TaAlSi in #31, 2 + 2 superlattice by TM => theoretical energy band gap 0.00 eV